First-principles data

According to MACE-MPA-0 (machine-learned potential), Fe2CoPt (P4mm) has a bulk modulus B of 197 GPa. According to MACE-MPA-0 (machine-learned potential), La2CdS4 (Fd-3m) has a bulk modulus B of 52 GPa. At the PET-OMAD-S (machine-learned potential) level, ZnCd2Se2Te (P3m1) shows a bulk modulus B of 50 GPa. According to PET-MAD-S 1.6 (machine-learned potential), CuSn4 (Ccce) (remark: doubtful) has a bulk modulus B of 58 GPa.